Simulation summary

crystal & space group & theory & result \\
\hline
Rb2TiSeS2 & Cmcm & r²SCAN+rVV10 & m$_h$* along c 0.38 m_e; effective hole mass parallel to b 0.96 m_e; a-axis hole mass m$_h$,a 16 m_e \\
C4H6FN3Zn & I-42d & r²SCAN+rVV10 & hole effective mass m$_h$* in the (001) plane 38 m_e; m$_h$* along c 1.8 m_e \\
Ca$_3$In$_2$O$_6$ & Pmc2$_1$ & r2SCAN & a-axis hole mass m$_h$,a 1.4 m_e \\
KLiNpBr$_5$ & C2/c & r²SCAN+rVV10 & valence-band hole effective mass at an angle of 6° to c 3.3 m_e; effective hole mass along a direction tilted 6° from the normal to the b–c plane 18 m_e; effective hole mass parallel to b 48 m_e \\